DFT results

Compound & Symmetry & System & Theory & Remark & Result \\
\hline
Ga dangling bond (backed by three As) with added H near the interface of HfO2 on GaAs(110) & - & depth 0.9 Å in GaAs, interface 2 = lower (110) GaAs face meeting HfO2 & r2SCAN & one site in one model; this method missed its lab check & Ga-H bond length (charge state 0) 1.564 Å; harmonic Ga-H stretch wavenumber (charge state 0) 1878 cm-1; anharmonic Ga-H stretch wavenumber (charge state 0) 1810 cm-1; harmonic Ga-D stretch wavenumber (charge state 0) 1338 cm-1; anharmonic Ga-D stretch wavenumber (charge state 0) 1303 cm-1 \\
monoclinic gallium(III) oxide & - & germanium dopant on a gallium site (Ge_Ga), charge +1, on the Ga site with 4 O at 1.84 to 1.87 Å, atom: O with 1 Ge at 1.77 Å and 2 Ga at 1.88 to 2.02 Å, 1.8 Å from the defect & r2SCAN ΔSCF & such values missed their lab check & core-level O 1s binding-energy shift (relative to the same site in the perfect crystal) 1.07 eV; core-level O 1s binding-energy shift (relative to the mean over O's sites in the perfect crystal) 1.19 eV; initial-state part of the O 1s shift (relative to the same site in the perfect crystal) 1.09 eV; final-state (screening) part of the O 1s shift (relative to the same site in the perfect crystal) -0.02 eV \\
slab model of the orthorhombic Pca21 Hf0.5Zr0.5O2 (101) surface (free-standing, 8 cation layers) & - & polar axis: c, ordering: alternate Hf and Zr planes, cell area: 37 Å², adsorbed per face: 2 H2O/cell, positive-to-negative face transfer: 1 H⁺/cell & PBEsol on r2SCAN+rVV10 geometries & not checked against measurements & surface energy (mean of both faces, relative to the crystal and free H2O at 0 K) 0.2 J/m²; energy relative to the bulk monoclinic (P21/c) phase and free H2O at 0 K 111.0 meV per cation; energy of the crystal that it was cut from relative to the bulk monoclinic (P21/c) phase 55.2 meV per cation; energy change from the bare film (per cell, taking up H2O, negative if favorable) -7.523 eV \\
electron-impact ion-pair formation from gas-phase SbF4 giving SbF3⁺ and F⁻ & - & - & B2GP-PLYP-D3(BJ)//ωB97X-D3(BJ) & not checked against measurements & thermochemical threshold energy at 0 K 10.24 eV \\
O3≡Si• dangling bond near the SiO2/Si0.75Ge0.25(001) interface, with the Si0.75Ge0.25 pseudomorphically strained to Si & - & 3.6 Å into the amorphous SiO2 from interface 2, total charge +1, reaction: Si-H + H on an anion → bare Si + H2 & HISS & one path at one site in one model; the same calculation in HSE06 missed its lab check & energy of the initial state relative to the neutral dangling bond alone, H2 in the gas and a hole at the valence edge of Si0.75Ge0.25 -0.69 eV; energy of the transition state relative to the neutral dangling bond alone, H2 in the gas and a hole at the valence edge of Si0.75Ge0.25 0.15 eV; energy of the final state relative to the neutral dangling bond alone, H2 in the gas and a hole at the valence edge of Si0.75Ge0.25 -0.28 eV \\
tantalum at a Σ7 (321)[-111] symmetrical tilt grain boundary in body-centered cubic molybdenum & - & substitutional at Mo site, 2.69 solute atoms/nm² & LAK + Landauer transport & the same calculation in r2SCAN missed its lab check on pure metals' clean boundaries; may not be converged & specific resistance added to the clean boundary's 0.080 fΩ m²; specific resistance 0.882 fΩ m²; mean electron reflection probability 50.2 %; Landauer conductance per area 0.5694 ×10¹⁵ S/m² \\
CO2* on γ-TiAl(110) with Al termination & - & - & optB88-vdW//rev-vdW-DF2 & the same calculation in rev-vdW-DF2 missed its lab check & adsorption energy (negative if bound) -1.28 eV; formation energy (against H2O(g), CH4(g) and H2(g)) 0.60 eV \\
low-density a-InGaZnO4 model with ρ = 5.24 g·cm⁻³ & - & O atom (bonded to 2 In and 2 Ga at 1.89 to 2.63 Å), defect-free quenched configuration #4 & LAK on r2SCAN geometries & such values missed their lab check; a learned potential made the glass & quadrupole coupling C_Q of ¹⁷O 2.35 MHz \\
ZrFCl3⁻(g) → ZrFCl2⁻(g) + Cl(g) & - & - & ωB97M-V//ωB97X-D3(BJ) & not checked against measurements; a ground state's spin is unsure & dissociation energy at 0 K 5.06 eV \\
polar orthorhombic Hf0.5Zr0.5O2 with Ge substituting for 6.25% of the cations & - & (001)-oriented film at -1% epitaxial strain, biaxial, one Hf15Zr15Ge2O64 special quasirandom structure, uniform switching through the t-phase & r2SCAN & the same calculation in r2SCAN+rVV10 missed its lab check; real films switch at far lower fields & intrinsic coercive field from the path's steepest slope (forward) 8.3 MV/cm; intrinsic coercive field from the path's steepest slope (backward) 10.3 MV/cm \\
the aqueous cleavage of the Ge-Si bond of GeF3-SiH3 (a cluster model of SiGe) by F⁻ & - & 3 further explicit waters, etchant at 1 mol/L, associative path & ωB97M-V/C-PCM//B3LYP-D4 & this method missed its lab check; no saddle was found, so a constrained structure stands in for it; in ωB97M-V/SMD it lies below a neighboring minimum, so is no barrier from that side & Gibbs energy of the first transition state relative to the separated reactants (Ge-F forms, 25 °C) 40.6 kJ/mol \\
dititanium nitride (Ti2N) & P42/mnm & vacancy-assisted molybdenum migration, substitutional on the Ti site, paired with a Ti vacancy, chemical potentials limited by the elemental phases or spontaneous vacancy formation, competing compounds neglected & optB86b-vdW on r2SCAN geometries & the same calculation in r2SCAN missed its lab check; diffusion in real samples may be far faster & activation energy of diffusion with equilibrium vacancies (Ti-rich) 6.82 eV; activation energy of diffusion with equilibrium vacancies (N-rich) 4.65 eV \\